LAK on r2SCAN geometries gives a Zn atom (bonded to 4 O at 1.93 to 2.04 Å) in amorphous InGaZnO4 of low density (5.24 g/cm³) (defect-free, quenched sample 4) (remark: such values missed their lab check; a learned potential made the glass) a ⁶⁷Zn quadrupolar coupling constant C_Q of 17.6 MHz.